Computed values

- monoclinic MnCa2Cl6 in C2/m, transition: Curie: r²SCAN+U fit to orders, mean field mean-field Curie temperature by the fit to orders 13 K
- orthorhombic MoCrBr2Cl4 in Fdd2, transition: Curie: r²SCAN+U+rVV10 fit to orders mean-field Curie temperature by the fit to orders 74 K, Curie-Weiss temperature by the fit to orders 74 K, magnon bandwidth by the fit to orders 23 meV, spin-wave stiffness by the fit to orders 28 meV Å²
- monoclinic Mn2ZnF6 in C2/m, transition: Curie: r²SCAN fit to orders mean-field Curie temperature by the fit to orders 71 K, Curie-Weiss temperature by the fit to orders -66 K, magnon bandwidth by the fit to orders 12 meV, spin-wave stiffness by the fit to orders 23 meV Å²
- tetragonal TaMnO4 in I4_1md, transition: Curie: r²SCAN fit to orders, mean field mean-field Curie temperature by the fit to orders 238 K
- rhombohedral chromium germanium telluride (CrGeTe3) in R-3: r²SCAN+rVV10 fit to orders, mean field mean-field Curie temperature by the fit to orders 224 K
- trigonal RbCoSe2O8 in P-3: r²SCAN+U fit to orders, mean field mean-field Curie temperature by the fit to orders 18 K
- monoclinic lanthanum manganite (LaMnO3) in P2_1/c: r²SCAN+U fit to orders, mean field mean-field Curie temperature by the fit to orders 858 K
- MnFe2Cl7 in P-1, transition: Curie: r²SCAN+rVV10 fit to orders, mean field mean-field Curie temperature by the fit to orders 594 K